WMoTe4 (Cm), sheet, 4 layers
functional: rVV10
cleavage energy Ecl: 0.5 J/m2